Simulation summary

| Formula | Space group | Case | Theory | Remark | Result |
|---|---|---|---|---|---|
| SiH2Cl2(ad) → SiH2Cl(ad) + Cl(ad) on Ni/Si-terminated NiSi(111) precovered with PF3 at 2.6 × 10¹⁴ cm⁻² | - | cell cross-section 1.16 nm^2 | rev-vdW-DF2 | not checked against measurements | reaction energy (each species adsorbed separately) -1.44 eV |
| surface reaction H2O2(ads) → 2 OH(ads) on Rh(111) with 1.9 preadsorbed Cp ligands per nm² | - | cell cross-section 1.57 nm^2 | harmonic transition-state theory on r2SCAN+rVV10//rev-vdW-DF2 | the same calculation in rev-vdW-DF2 missed its lab check on clean surfaces' barriers; any barrier to entering the layer is left out; the slab's lower magnetic state isn't used | log10 of the reaction probability per collision from the gas (300 °C, if the layer doesn't block it) 0.0 |
| the reaction HCOOH* → HCO* + OH* on Ru(0001) precovered with 2.9 tmm per nm² | - | 1.02 nm² cell, tmm: trimethylenemethane | RPBE//rev-vdW-DF2 | not checked against measurements; an adsorbed state may be short-lived | reaction energy (each species adsorbed separately) -0.14 eV |
| α-cristobalite SiO2(101) surface with 4.9 single silanol groups per nm² | - | band of the bend of OH bonded to Mg and Si (mixed with the Si-O stretch of OH bonded to Mg and Si; the lower in wavenumber of 2 such; one mode per cell) at the reacting site after the step Mg-O-H* + HfCl4 → Mg-O-HfCl3* + HCl (earlier: MgCp2 binds at O-H and loses Cp as CpH, then H2O replaces the grafted group's Cp with OH, releasing CpH), supercell cross-section 1.6 nm² | rev-vdW-DF2 | such values missed their lab check in r2SCAN+rVV10; the product may have lower forms | harmonic wavenumber 942 cm-1 |
| [CeF4(OH)(H2O)2]⁻ anion in water | - | pentagonal bipyramidal, S = 0 | B3LYP-D4/C-PCM with no outer waters | - | O-H bond length of the most positive H 0.970 Å; zero-point energy 167.7 kJ/mol; coordination number of Ce 7 |
| a-GaZnO (Ga:Zn = 1:2) | - | O atom (bonded to 1 Ga and 2 Zn; to 1 Ga and 3 Zn without the defect; 2.91 Å from the defect) at an O vacancy (charge +2; the missing O was bonded to 1 Ga and 3 Zn; nearest metals Zn at 2.1 Å, Zn at 2.3 Å, Zn at 2.5 Å, Ga at 3.1 Å and Zn at 3.3 Å) | LAK on r2SCAN geometries | such values missed their lab check; a learned potential made the glass; includes a lasting rearrangement of the glass | quadrupole coupling C_Q of ¹⁷O 4.00 MHz |
| a shorted capacitor of polar (Pca21) HfO2 (001) between Ti-ended TiN(111) electrodes | - | 10 cation planes thick, rock-salt TiN strained to fit the film, abrupt single-domain model, polarization counted from cubic fluorite | LDA on r2SCAN+rVV10 geometries | the same calculation in HSE06 missed its lab check | electron barrier (interface that the polarization points away from) 0.93 eV; electron barrier (interface that the polarization points toward) 1.02 eV; hole barrier (interface that the polarization points away from) 3.37 eV; hole barrier (interface that the polarization points toward) 3.28 eV |
| out-diffusion of oxygen at the (100) face of tungsten | - | O coverage 1.2 nm⁻², lowest-energy subsurface site (depth ≤ 2.15 Å) → lowest-energy adsorption site | rev-vdW-DF2 + harmonic transition-state theory | this method missed its lab check | log10 of the rate constant in s⁻¹ (200 °C) 4.8; log10 of the rate constant in s⁻¹ (300 °C) 6.1; log10 of the rate constant in s⁻¹ (400 °C) 7.1 |
| zircon (ZrSiO4) | - | substitutional F on the O site neighboring an interstitial H atom, charge -1, spin 1/2, about C1 symmetry, nucleus: Zr with 7 O at 2.19 to 2.35 Å and 1 F at 2.30 Å, with the most spin | PBEsol on HSE06 geometries | hardly checked against measurements for such a metal; the orbital term is left out, and may be large; the isotropic part lacks core polarization | axial ⁹¹Zr hyperfine coupling b (A∥ = a + 2b) 17.6 MHz |
| AuAl2 | Fm-3m | dissolved Hf, rich limits set by the pure elements or spontaneous vacancies, ignoring other compounds | PBEsol on r2SCAN geometries | the same calculation in r2SCAN missed its lab check | equilibrium activation energy of diffusion by Al vacancies, from its most stable site (Au-rich) 2.06 eV; equilibrium activation energy of diffusion by Al vacancies, from its most stable site (Al-rich) 2.74 eV |
| Ge dangling bond (backed by two Si and one Ge) with N in place of the Ge near the interface of SiO2 on relaxed Si0.25Ge0.75(001) | - | 1.4 angstroms inside the Si0.25Ge0.75 from interface 1 | HISS | one site in one model; shallow levels aren't counted | stable charge across the gap of Si0.25Ge0.75 0.00 e |
| monolayer NbOClBr in the NbOI2 structure with alternating Cl and Br bridges and metal–metal dimers across the Cl bridges | - | optimized from a polar starting geometry | DFT (LDA) | not checked against measurements | lattice constant along the metal-oxygen chain axis 3.816 Å; lattice constant along the halogen-bridged axis 6.780 Å; thickness between its outer atomic planes 3.85 Å; metal dimerization (long minus short metal-metal distance across the halogen bridges) 0.968 Å; in-plane 2D polarization 52 pC/m; effective charge of a metal atom over its polar displacement 10.8 e |